First-principles data

Task: estimate the rev-vdW-DF2 result for the band of the bend of OH bonded to Si (mixed with the Si-O stretch of OH bonded to Si; motion of the slab's own bonds; one mode per cell) at the reacting site before the step O-SiMe3* + ZrCp(NMe2)3 → O-Zr(C5H5)(NMe2)2* + SiMe3(NMe2) (earlier: SiMe3(NMe2) binds at O-H and loses NMe2 as HNMe2) on Q³ α-cristobalite SiO2(101) surface (4.9 SiOH nm⁻²) (computational cell 1.6 nm² in area) (remark: not checked against measurements).
Answer: infrared band strength per cell for out-of-plane polarisation 4.7 km/mol